Crystal, Symmetry, Functional, Volume [Å^3/atom]
orthorhombic Sc4P3S, Cmmm, GGA-PBEsol, 17.8